Simulation summary

DLPNO-CCSD(T)/CBS//B3LYP-D4 plus ωB97M-V/SMD solvation gives the formation of GeH$_{3}$F and SnH$_{4}$ from HF and SnH$_{3}$(GeH$_{3}$) in aqueous solution (undissociated molecules at 1 mol/L in pure water, no explicit solvent) (remark: checked against only a few measurements; the continuum hydrates HF too weakly) a ΔG of reaction (25 °C) of -3.2 kJ/mol.
DLPNO-CCSD(T)/CBS//B3LYP-D4 plus ωB97M-V/SMD solvation predicts that the formation of H$_{2}$O and SnH$_{3}$(OGeH$_{3}$) from H$_{2}$O$_{2}$ and SnH$_{3}$(GeH$_{3}$) in aqueous solution (undissociated molecules at 1 mol/L in pure water, no explicit solvent) (remark: checked against only a few measurements) has a ΔG of reaction (25 °C) of -341.9 kJ/mol.
ωB97M-V/SMD//B3LYP-D4 gives the aqueous reaction Si(OCH3)3(CH=CH2) + H2O → Si(OH)(OCH3)2(CH=CH2) + CH3OH (undissociated molecules at 1 mol/L in pure water, no explicit solvent) (remark: checked against only a few measurements) a ΔG of reaction (25 °C) of -8.8 kJ/mol and an electronic energy of reaction of 3.9 kJ/mol.
ωB97M-V/SMD//B3LYP-D4 gives the formation of GeH$_{2}$(OH)$_{2}$ and SH(GeH$_{3}$) from H$_{2}$O and S(GeH$_{3}$)(GeH$_{2}$OH) in aqueous solution (undissociated molecules at 1 mol/L in pure water, no explicit solvent) (remark: checked against only a few measurements) a ΔG of reaction (25 °C) of 7.0 kJ/mol and an electronic energy of reaction of 27.6 kJ/mol.